Simulation summary

## LaPd₂SiP in #107
DFT-r2SCAN results
absorption cross section per particle volume (C_abs/V) for a small sphere immersed in water, 400 to 700 nm: 17 μm²/μm³
absorption cross section per particle volume (C_abs/V) for a small sphere immersed in water, 700 to 1350 nm: 8.2 μm²/μm³

## CaMg₂In₉ in #123
DFT-r2SCAN results
absorption cross section per particle volume (C_abs/V) for a small sphere immersed in water, 400 to 700 nm: 6.3 μm²/μm³
absorption cross section per particle volume (C_abs/V) for a small sphere immersed in water, 700 to 1350 nm: 1.2 μm²/μm³

## Fe2AlB2 in Cmmm
DFT-r2SCAN results
absorption cross section per particle volume (C_abs/V) for a small sphere immersed in water, 400 to 700 nm: 12 μm²/μm³
absorption cross section per particle volume (C_abs/V) for a small sphere immersed in water, 700 to 1350 nm: 4.4 μm²/μm³

## ZrCoPt₂ in #123
DFT-r2SCAN results
absorption cross section per particle volume (C_abs/V) for a small sphere immersed in water, 400 to 700 nm: 8.3 μm²/μm³
absorption cross section per particle volume (C_abs/V) for a small sphere immersed in water, 700 to 1350 nm: 2.5 μm²/μm³

## BaSrPt₁₀ in #47
DFT-r2SCAN results
absorption cross section per particle volume (C_abs/V) for a small sphere immersed in water, 400 to 700 nm: 15 μm²/μm³
absorption cross section per particle volume (C_abs/V) for a small sphere immersed in water, 700 to 1350 nm: 4.3 μm²/μm³

## Pt2RhIn in I-4m2
DFT-r2SCAN results
absorption cross section per particle volume (C_abs/V) for a small sphere immersed in water, 400 to 700 nm: 13 μm²/μm³
absorption cross section per particle volume (C_abs/V) for a small sphere immersed in water, 700 to 1350 nm: 4.5 μm²/μm³

## SrCa2LaCo in P4/mmm
DFT-r2SCAN results
absorption cross section per particle volume (C_abs/V) for a small sphere immersed in water, 400 to 700 nm: 30 μm²/μm³
absorption cross section per particle volume (C_abs/V) for a small sphere immersed in water, 700 to 1350 nm: 8.3 μm²/μm³

## HfTiMoAu in #99
DFT-r2SCAN results
absorption cross section per particle volume (C_abs/V) for a small sphere immersed in water, 400 to 700 nm: 11 μm²/μm³
absorption cross section per particle volume (C_abs/V) for a small sphere immersed in water, 700 to 1350 nm: 5.6 μm²/μm³

## Ca₅Sn in #65
DFT-r2SCAN results
absorption cross section per particle volume (C_abs/V) for a small sphere immersed in water, 400 to 700 nm: 31 μm²/μm³
absorption cross section per particle volume (C_abs/V) for a small sphere immersed in water, 700 to 1350 nm: 6.9 μm²/μm³

## TiPd₂Au₆ in #12
DFT-r2SCAN results
absorption cross section per particle volume (C_abs/V) for a small sphere immersed in water, 400 to 700 nm: 13 μm²/μm³
absorption cross section per particle volume (C_abs/V) for a small sphere immersed in water, 700 to 1350 nm: 3.4 μm²/μm³

## V₆Ga₂Al in #2
DFT-r2SCAN results
absorption cross section per particle volume (C_abs/V) for a small sphere immersed in water, 400 to 700 nm: 11 μm²/μm³
absorption cross section per particle volume (C_abs/V) for a small sphere immersed in water, 700 to 1350 nm: 4.1 μm²/μm³

## Sr₃IrGe₃ in #63
DFT-r2SCAN results
absorption cross section per particle volume (C_abs/V) for a small sphere immersed in water, 400 to 700 nm: 16 μm²/μm³
absorption cross section per particle volume (C_abs/V) for a small sphere immersed in water, 700 to 1350 nm: 5.0 μm²/μm³

## Ti₅O₂ in #15
DFT-r2SCAN results
absorption cross section per particle volume (C_abs/V) for a small sphere immersed in water, 400 to 700 nm: 13 μm²/μm³
absorption cross section per particle volume (C_abs/V) for a small sphere immersed in water, 700 to 1350 nm: 4.7 μm²/μm³

## CrPt₂Cu in #123
DFT-r2SCAN results
absorption cross section per particle volume (C_abs/V) for a small sphere immersed in water, 400 to 700 nm: 12 μm²/μm³
absorption cross section per particle volume (C_abs/V) for a small sphere immersed in water, 700 to 1350 nm: 4.0 μm²/μm³

## Cu₄Au₃Al₂ in #2
DFT-r2SCAN results
absorption cross section per particle volume (C_abs/V) for a small sphere immersed in water, 400 to 700 nm: 22 μm²/μm³
absorption cross section per particle volume (C_abs/V) for a small sphere immersed in water, 700 to 1350 nm: 2.6 μm²/μm³

## Nb14InSn in Cmmm
DFT-r2SCAN results
absorption cross section per particle volume (C_abs/V) for a small sphere immersed in water, 400 to 700 nm: 13 μm²/μm³
absorption cross section per particle volume (C_abs/V) for a small sphere immersed in water, 700 to 1350 nm: 3.6 μm²/μm³